First-principles data

compound	symmetry	case	functional	magnetic moment [μ_B/atom]
Cu4Mn	No. 166	external pressure of 4.5 GPa	PBE	0.50